DFT results

We ran DFT-r2SCAN on In₄Ga₂As₅P (space group Cm) and found that its formation energy is -0.40 eV per atom.
We ran DFT-PBE on TaNbN₂ (space group Imm2) (remark: doubtful: it includes the strain energy of another functional's geometry) and found that its formation energy is -1.16 eV per atom.
When a freestanding sheet of InGaSe₂ is calculated with MACE-MPA-0 (machine-learned potential), the formation energy is -0.57 eV per atom.
When BiSbSeTe₂ (space group R3m) is calculated with DFT (LDA) (remark: doubtful: it includes the strain energy of another functional's geometry), the formation energy is -0.23 eV per atom.